## gallium mononitride, pair made of a Sn dopant on a Ga site and a Fe dopant on a Ga site, charge +1, spin 5/2, about Cs symmetry, nucleus: Ga with 4 N at 1.94 to 1.95 Å, 3.19 Å from the atom with the most spin, mean of 2 alike
PBEsol on HSE06 geometries results
e²qQ/h for ⁶⁹Ga: -2.82 MHz
atomic spin population (Voronoi partitioning): 0.014 electrons

## β-Ga2O3 [C2/m], Ge on Ga's site next to Zn on Ga's site, charge +1, spin 1/2, on the Ga site with 4 O at a mean 1.84 Å and the Ga site with 4 O at a mean 1.84 Å, about C1 symmetry, nucleus: Ga with 4 O at 1.83 to 1.87 Å, 3.27 Å from the atom with the most spin
r2SCAN on HSE06 geometries results
e²qQ/h for ⁶⁹Ga: 19.0 MHz
atomic spin population (Voronoi partitioning): -0.003 electrons